Relaxed structures from a DFT study of a C vacancy near the interface of Al2O3 on 4H-SiC(0001)

They can include metastable forms and reference structures, such as a clean host or a free molecule. Learned potentials proposed many of the starting structures, and made any amorphous part.

A periodic cell (Al100C149H8O162Si150, charge -2), relaxed in HSE06:
569
Lattice="10.6706 11.0892 0 -11.5242 11.0892 0 0.2194 0.2714 24.2736" pbc="T T T"
C -3.36 11.88 0.124
C 7.742 11.881 0.127
C -0.781 3.079 0.231
C -3.793 3.741 0.218
C -4.624 6.649 0.232
C 0.426 8.202 0.208
C -5.524 9.62 0.187
C 5.577 9.623 0.183
C -1.211 14.167 0.219
C -4.222 14.831 0.215
C -7.253 15.522 0.182
C 3.846 15.521 0.181
C -5.048 17.74 0.227
C 0 19.292 0.21
C 0.047 0.087 0.292
C -7.678 7.512 0.285
C 3.42 7.512 0.276
C -2.431 8.905 0.257
C -8.52 10.475 0.276
C 2.578 10.474 0.267
C -0.382 11.174 0.285
C -6.361 12.602 0.322
C 4.741 12.603 0.315
C -2.855 19.996 0.256
C 2.205 2.332 0.376
C 1.281 5.231 0.37
C -1.647 5.973 0.432
C 1.778 13.42 0.366
C 0.854 16.32 0.367
C -2.074 17.063 0.428
Si -2.499 2.517 0.801
Si -6.368 6.185 0.778
Si 4.729 6.187 0.774
Si -4.214 8.394 0.801
Si 6.885 8.396 0.797
Si -5.051 11.348 0.811
Si 6.05 11.35 0.811
Si -2.929 13.604 0.796
Si 0.45 1.837 0.892
Si -3.375 5.444 0.913
Si 1.694 7.011 0.871
Si -7.187 9.205 0.912
Si 3.912 9.206 0.904
Si -10.233 9.895 0.889
Si 0.864 9.894 0.884
Si -2.108 10.675 0.859
Si 8.992 10.676 0.862
Si 0.021 12.924 0.879
Si -5.927 14.354 0.852
Si 5.173 14.354 0.853
Si -3.802 16.533 0.908
Si 1.266 18.099 0.873
Si 2.626 4.051 1.01
Si -1.193 7.694 0.995
Si -8.044 12.157 0.992
Si 3.057 12.157 0.979
Si 2.199 15.138 1.003
Si -1.62 18.784 0.993
Si -0.399 4.738 1.064
Si -0.827 15.824 1.056
C -2.502 2.522 2.729
C -6.369 6.221 2.711
C 4.73 6.223 2.705
C -4.199 8.434 2.715
C 6.902 8.436 2.712
C -2.084 10.665 2.75
C -5.064 11.382 2.725
C 6.038 11.384 2.725
C -2.932 13.607 2.722
C 0.485 1.804 2.784
C -3.37 5.469 2.795
C 1.744 6.966 2.772
C -1.222 7.704 2.843
C -7.216 9.203 2.782
C 3.887 9.204 2.771
C -10.19 9.923 2.778
C 0.91 9.925 2.767
C 9.018 10.666 2.757
C -8.059 12.146 2.833
C 3.045 12.147 2.817
C 0.055 12.893 2.766
C -5.929 14.355 2.753
C 5.172 14.357 2.753
C 2.184 15.111 2.845
C -3.798 16.557 2.789
C 1.316 18.053 2.776
C -1.648 18.792 2.844
C 2.611 4.025 2.852
C -0.384 4.743 2.892
C -0.813 15.827 2.883
Si -1.233 1.303 3.4
Si -2.104 4.236 3.443
Si -5.083 4.994 3.397
Si 3.041 5.762 3.424
Si -2.941 7.203 3.417
Si -5.919 7.944 3.364
Si 5.181 7.946 3.36
Si -8.918 8.687 3.416
Si 2.184 8.69 3.409
Si -0.804 9.44 3.416
Si -3.789 10.158 3.379
Si 7.311 10.16 3.38
Si -6.761 10.909 3.419
Si 4.339 10.909 3.414
Si -9.775 11.646 3.425
Si 1.327 11.653 3.404
Si -1.661 12.387 3.393
Si -4.639 13.113 3.368
Si 6.462 13.116 3.371
Si -7.619 13.879 3.442
Si 3.482 13.875 3.437
Si -2.534 15.318 3.434
Si -5.512 16.083 3.391
Si 2.613 16.843 3.42
Si -3.37 18.29 3.409
Si -1.231 20.527 3.422
Si 0.905 3.514 3.472
Si 0.057 6.483 3.474
Si 0.477 14.595 3.461
Si -0.373 17.562 3.464
C -1.229 1.304 5.296
C 0.91 3.517 5.343
C -2.088 4.251 5.325
C -5.075 4.998 5.292
C 3.042 5.751 5.31
C 0.059 6.483 5.345
C -2.938 7.216 5.302
C -5.927 7.946 5.269
C 5.18 7.947 5.262
C -8.916 8.684 5.305
C 2.193 8.693 5.288
C -0.8 9.446 5.289
C -3.796 10.159 5.271
C 7.31 10.162 5.275
C -6.778 10.906 5.301
C 4.329 10.907 5.294
C -9.77 11.646 5.309
C 1.337 11.663 5.27
C -1.658 12.387 5.286
C -4.646 13.116 5.272
C 6.458 13.121 5.274
C -7.627 13.871 5.321
C 3.478 13.867 5.313
C 0.482 14.596 5.33
C -2.519 15.329 5.314
C -5.504 16.084 5.284
C 2.613 16.827 5.309
C -0.373 17.556 5.336
C -3.367 18.297 5.296
C -1.229 20.527 5.305
Si 0.477 1.791 5.944
Si 2.619 4.026 5.95
Si -3.365 5.496 5.936
Si -6.35 6.228 5.928
Si 4.752 6.232 5.927
Si -4.224 8.441 5.923
Si 6.877 8.441 5.918
Si -7.204 9.177 5.924
Si 3.899 9.178 5.926
Si 0.916 9.94 5.898
Si -2.091 10.659 5.918
Si 9.01 10.667 5.92
Si -5.068 11.391 5.916
Si 6.032 11.395 5.915
Si -8.059 12.141 5.93
Si 3.04 12.135 5.926
Si 0.053 12.865 5.934
Si -2.945 13.605 5.928
Si 8.154 13.618 5.933
Si -5.912 14.359 5.921
Si 5.187 14.36 5.925
Si 2.191 15.093 5.941
Si -0.806 15.823 5.947
Si -3.795 16.571 5.923
Si 1.334 18.048 5.948
Si -1.66 18.796 5.929
Si 0.478 21.008 5.934
Si -0.376 4.759 5.963
Si 1.765 6.986 5.968
Si -1.225 7.728 5.951
C 0.932 9.972 7.721
C 0.483 1.793 7.823
C 2.618 4.027 7.83
C -0.371 4.765 7.84
C -3.351 5.505 7.814
C 4.765 6.227 7.807
C 1.772 6.987 7.841
C -1.223 7.744 7.817
C -4.24 8.44 7.803
C 6.881 8.442 7.799
C -7.217 9.179 7.815
C 3.903 9.174 7.806
C -2.104 10.656 7.787
C 9.011 10.668 7.801
C -5.082 11.387 7.797
C 6.028 11.393 7.794
C -8.063 12.145 7.809
C 3.047 12.134 7.798
C 0.053 12.861 7.807
C -2.95 13.605 7.81
C 8.155 13.622 7.816
C -5.907 14.362 7.804
C 5.194 14.363 7.807
C 2.19 15.083 7.822
C -0.804 15.818 7.825
C -3.778 16.575 7.798
C 4.318 17.313 7.813
C 1.331 18.036 7.828
C -1.655 18.796 7.803
C 0.48 21 7.814
Si 2.194 2.3 8.45
Si -0.807 3.033 8.444
Si 8.583 8.937 8.435
Si -8.491 10.423 8.45
Si -0.374 11.111 8.434
Si -3.381 11.874 8.44
Si 7.718 11.892 8.438
Si -6.346 12.634 8.422
Si 4.747 12.627 8.426
Si 1.764 13.343 8.447
Si -1.232 14.074 8.438
Si -7.187 15.597 8.441
Si 3.9 15.58 8.438
Si -2.075 17.071 8.443
Si -5.05 17.802 8.449
Si 0.049 19.269 8.449
Si -0.8 22.236 8.433
Si 1.339 5.277 8.483
Si -1.64 6.036 8.467
Si -4.641 6.717 8.458
Si 3.483 7.457 8.473
Si 0.51 8.309 8.484
Si -2.533 8.937 8.458
Si -5.509 9.666 8.46
Si 5.601 9.668 8.459
Si 2.606 10.405 8.469
Si -4.202 14.866 8.451
Si 6.894 14.883 8.459
Si 0.905 16.303 8.46
Si 3.036 18.54 8.453
C -0.817 3.027 10.322
C -1.622 6.068 10.334
C -4.654 6.702 10.338
C -2.631 8.948 10.326
C 2.602 10.34 10.329
C -0.394 11.001 10.273
C -3.425 11.873 10.333
C 7.704 11.889 10.33
C -6.353 12.646 10.292
C 4.738 12.627 10.294
C -1.235 14.03 10.314
C -7.174 15.579 10.332
C 3.892 15.562 10.328
C -2.041 17.076 10.313
C -5.009 17.79 10.326
C 3.02 18.531 10.348
C 0.063 19.254 10.341
C -2.93 20.031 10.309
C -0.795 22.225 10.313
C 2.199 2.309 10.355
C 1.344 5.276 10.384
C 3.559 7.421 10.355
C -5.554 9.665 10.363
C 5.622 9.661 10.357
C -8.503 10.439 10.352
C 1.762 13.323 10.353
C -4.187 14.887 10.363
C 6.901 14.901 10.368
C 0.907 16.275 10.364
Si 0.703 9.121 10.821
Si 0.476 1.791 10.895
Si 2.636 4.044 10.95
Si 4.821 6.215 10.939
Si -7.245 9.173 10.949
Si 3.888 9.17 10.937
Si -2.098 10.641 10.885
Si 9.002 10.666 10.895
Si 3.023 12.059 10.942
Si 0.049 12.708 10.875
Si -2.959 13.581 10.884
Si 8.139 13.614 10.893
Si 5.194 14.344 10.905
Si -5.889 14.356 10.909
Si 2.192 15.047 10.935
Si -0.824 15.772 10.937
Si 4.324 17.294 10.936
Si 0.473 20.982 10.944
Si -0.394 4.792 10.953
Si -3.305 5.572 11.037
Si -1.264 7.842 11.038
Si -4.278 8.426 11.003
Si 6.892 8.425 10.984
Si -5.128 11.387 10.97
Si 5.984 11.391 10.967
Si -8.041 12.173 10.951
Si -3.713 16.628 11.024
Si 1.324 17.996 10.958
Si -1.656 18.806 10.95
Si 1.838 7.019 11.051
H 0.502 1.726 12.37
H 4.823 6.163 12.429
H 0.065 12.71 12.354
H 4.277 17.265 12.427
O -0.532 4.676 12.533
O -2.042 10.728 12.526
O 9.081 10.736 12.531
O -0.949 15.718 12.521
O 2.811 3.999 12.63
O -4.295 8.279 12.607
O 6.936 8.285 12.583
O -7.376 9.265 12.605
O 3.835 9.271 12.591
O 0.794 9.42 12.573
O -5.35 11.447 12.607
O 5.779 11.471 12.607
O 3.214 12.222 12.633
O -7.891 12.251 12.63
O 8.019 13.534 12.559
O -3.08 13.551 12.553
O -5.887 14.274 12.585
O 5.192 14.283 12.579
O 2.355 15.087 12.619
O 1.409 17.958 12.623
O -1.764 18.985 12.606
O 0.455 20.783 12.59
O -3.154 5.702 12.671
O 1.973 6.736 12.717
O -1.507 7.857 12.707
O -3.514 16.795 12.656
Al 4.257 10.815 13.423
Al -6.857 10.844 13.469
Al -7.469 14.007 13.534
Al 3.611 13.986 13.524
Al -3.399 18.501 13.536
Al -3.073 7.449 13.567
Al -2.163 15.126 13.642
Al 1.6 19.584 13.649
Al -1.736 4.093 13.66
Al 1.91 8.401 13.698
Al -0.925 9.367 13.673
Al -1.932 12.074 13.735
Al 9.132 12.134 13.742
Al -4.6 13.421 13.728
Al 6.477 13.44 13.73
Al -1.367 20.529 13.667
Al 2.584 5.42 13.94
Al 2.133 16.5 13.91
O -0.766 2.609 14.135
O -1.184 13.655 14.133
O -0.584 11.063 14.384
O 10.455 11.11 14.418
O -3.35 3.761 14.591
O -2.47 8.971 14.646
O -8.376 10.138 14.603
O 2.663 10.087 14.587
O -3.548 12.1 14.594
O 7.53 12.111 14.603
O -6.387 13.025 14.624
O 4.725 13.071 14.637
O -3.781 14.835 14.588
O -2.819 19.983 14.607
O 3.958 4.387 14.734
O 3.507 15.482 14.712
O 2.451 18.169 14.714
O 2.875 7.078 14.801
O 0.412 8.643 14.834
O 0.06 19.886 14.764
Al -10.028 11.01 14.868
Al 1.101 11.048 14.88
O -9.525 12.72 14.914
O 1.604 12.752 14.918
O 0.847 15.623 14.949
O 1.289 4.524 14.98
O -1.746 16.254 15.047
Al 0.704 2.781 15.063
O -1.314 5.189 15.081
O -5.952 10.471 15.143
O 5.108 10.495 15.13
Al 0.282 13.876 15.053
O -3.867 17.894 15.234
O -3.465 6.816 15.259
Al -3.121 5.131 15.716
Al -3.542 16.208 15.701
Al -4.398 11.165 15.767
Al 6.665 11.182 15.768
Al 0.165 5.469 15.987
Al 3.777 9.604 16.033
Al -0.28 16.557 15.964
Al -7.283 9.613 16.06
Al -2.954 8.391 16.23
Al -6.779 12.446 16.232
Al 4.3 12.448 16.218
Al -3.372 19.465 16.206
Al -7.079 15.468 16.422
Al 4.006 15.463 16.396
Al 2.85 7.153 16.534
Al 2.404 18.244 16.468
O -0.158 2.376 16.643
Al 0.366 8.576 16.636
O -10.527 10.649 16.628
O 0.574 10.66 16.624
O -0.57 13.476 16.642
O 0.532 17.976 16.595
Al -0.056 19.706 16.585
O 0.993 6.846 16.719
O -6.577 8.005 16.825
O 4.524 8.017 16.843
O -8.796 8.872 16.848
O -5.297 15.456 16.767
O 5.782 15.453 16.761
O 2.296 8.87 16.881
O -3.742 10.018 16.923
O 7.351 10.008 16.883
O -5.121 12.462 16.884
O 5.954 12.457 16.895
O -7.627 11.109 17.035
O 3.445 11.113 17.012
O -7.472 13.843 17.132
O 3.61 13.847 17.122
O -1.821 19.549 17.148
O -1.407 8.43 17.182
O -2.233 5.058 17.334
O 3.27 5.517 17.294
O -2.632 16.155 17.314
O 2.817 16.616 17.253
Al 0.226 0.927 17.552
O 0.331 4.676 17.647
Al -0.198 12.02 17.553
O -0.076 15.789 17.629
Al -1.078 3.557 17.749
O -3.818 7.451 17.729
Al -4.681 14.026 17.686
Al 6.407 14.028 17.683
Al -1.488 14.657 17.749
O -4.235 18.538 17.709
Al -9.182 10.429 17.855
Al 1.911 10.434 17.857
O -2.999 13.716 18.089
O 8.087 13.702 18.084
Al -5.48 7.781 18.204
Al 5.63 7.787 18.205
Al 1.859 5.177 18.403
Al -2.463 6.482 18.361
O -9.691 12.173 18.377
O 1.403 12.18 18.384
Al 1.455 16.247 18.407
Al -2.89 17.563 18.352
O -1.444 11.234 18.549
O 9.648 11.222 18.541
O 0.567 9.057 18.641
Al -8.26 13.194 18.568
Al 2.843 13.187 18.563
O 0.149 20.145 18.634
Al -3.983 10.312 18.695
Al 7.123 10.313 18.672
O -5.56 9.476 18.904
O 5.548 9.483 18.898
Al -1.209 9.058 18.992
Al -1.631 20.154 18.967
O 2.361 3.547 19.197
O -0.908 13.725 19.25
O 1.947 14.634 19.199
O -0.489 2.621 19.251
O -1.289 7.234 19.439
O -8.404 9.981 19.35
O 2.686 9.998 19.359
Al 8.715 12.545 19.399
Al -2.38 12.555 19.399
O -5.364 14.546 19.362
O 5.732 14.545 19.361
O -1.715 18.326 19.416
O -5.749 6.455 19.517
O 5.363 6.462 19.519
O -6.937 12.275 19.489
O 4.167 12.271 19.479
O -2.911 9.31 19.629
O 8.19 9.308 19.61
O -4.164 11.904 19.558
O 6.938 11.896 19.553
O 1.689 6.429 19.693
Al -6.799 10.467 19.676
Al 4.302 10.462 19.674
O 1.268 17.511 19.679
O -2.976 5.518 19.774
Al 1.778 8.415 19.842
O -3.396 16.602 19.762
Al 1.346 19.505 19.844
Al -4.63 5.113 19.944
Al -5.052 16.203 19.942
Al 0.997 2.839 20.113
Al 0.579 13.925 20.113
Al -5.613 13.14 20.455
Al 5.488 13.134 20.451
O -7.736 8.114 20.629
O 3.38 8.126 20.607
Al -1.681 6.287 20.934
Al -2.1 17.382 20.92
O -0.892 9.695 20.972
O -1.321 20.787 20.968
Al -6.674 6.884 21.061
Al 4.426 6.888 21.06
O -10.016 12.46 21.051
O 1.081 12.459 21.051
O 0.675 4.176 21.203
O -1.919 12.243 21.203
O 9.181 12.238 21.205
O 0.255 15.265 21.199
Al 1.499 5.808 21.432
Al -2.586 9.188 21.425
Al 8.513 9.191 21.41
O -6.596 10.315 21.441
O 4.508 10.32 21.439
Al 1.078 16.896 21.425
O 1.368 9.071 21.529
Al -0.382 11.354 21.497
Al 10.72 11.352 21.502
O 0.936 20.184 21.53
O 3.421 5.471 21.61
O -7.11 13.645 21.615
O 3.992 13.64 21.609
O 2.994 16.555 21.61
O -0.085 6.836 21.744
O -2.825 7.399 21.725
O -0.503 17.935 21.726
O -3.246 18.491 21.711
O -4.659 5.142 21.785
O -4.326 13.431 21.794
O 6.773 13.426 21.792
O -5.077 16.237 21.781
O -5.377 7.869 21.86
O 5.727 7.873 21.857
O -1.857 4.692 22.022
Al 3.024 9.328 22.043
O -3.842 10.356 21.977
O 7.261 10.357 21.973
O -2.28 15.788 22.014
Al -8.077 9.328 22.052
Al -8.549 12.535 22.136
Al 2.552 12.534 22.13
Al -3.277 12.031 22.385
Al 7.825 12.029 22.386
Al -3.446 3.955 22.526
Al -0.014 8.522 22.535
Al -5.357 9.588 22.498
Al 5.745 9.591 22.495
Al -3.87 15.048 22.524
Al -0.442 19.617 22.531
Al -4.221 6.78 22.579
Al -7.588 15.155 22.628
Al 3.518 15.151 22.625
Al -4.639 17.874 22.573
Al -0.262 4.221 22.748
Al -0.687 15.31 22.739
O -8.342 10.966 23.049
O 2.753 10.963 23.038
O -7.565 8.062 23.149
O 3.535 8.059 23.137
O -1.745 9.143 23.134
O -0.05 11.435 23.146
O -2.17 20.234 23.131
O 2.606 2.817 23.195
O 1.227 5.263 23.231
O -11.142 11.445 23.153
O 2.182 13.908 23.185
O 0.794 16.36 23.226
H -6.169 12.869 23.502
H 4.943 12.873 23.496
H -1.376 6.289 23.618
H -1.803 17.383 23.614
